Task: estimate the r2SCAN result for the interstitial-interstitial C–H complex in hexagonal Ru (ruthenium metal) (No. 194) (supercell of 96 sites, pair distance 3.49 Å, 1 shared host neighbour, C with 6 and H with 6 neighbouring Ru).
Answer: excess relaxation volume of the pair over the two separated defects combined 0.0 Å^3, maximum displacement d_max of the host atoms 0.12 angstrom, partial charge on carbon from Bader analysis -0.84 e, minimum C-Ru distance 1.99 angstrom, partial charge on hydrogen from Bader analysis -0.20 e and minimum H-Ru distance 1.91 angstrom

Task: estimate the r2SCAN result for the substitutional-interstitial Ru-N pair (Ru on the Mo site) in cubic Mo (molybdenum) (No. 229) (cell with 108 lattice sites, defect–defect distance 2.17 Å, 4 bridging host atoms, N 5-fold coordinated to Mo).
Answer: excess relaxation volume of the pair over the two separated defects combined 0.3 Å^3, maximum displacement d_max of the host atoms 0.36 angstrom, partial charge on ruthenium from Bader analysis -0.56 e, minimum Ru-Mo distance 2.74 angstrom, Ru off-site displacement 0.02 angstrom and partial charge on nitrogen from Bader analysis -1.44 e